Simulation summary

With HSE, we obtain for SnSiC in Imm2 (on the lattice of GeSiC) a density of states within about 0.2 eV of the Fermi level of 0.112 states/eV per atom.
With GGA-PBEsol, we obtain for SnAgZr in I4mm a density of states within about 0.2 eV of the Fermi level of 0.628 states/eV per atom, a mean Fermi velocity of 4.387 10⁵ m/s, an elastic constant C11 of 133.5 GPa, an elastic constant C12 of 77.80 GPa, an elastic constant C13 of 88.97 GPa and an elastic constant C33 of 114.6 GPa.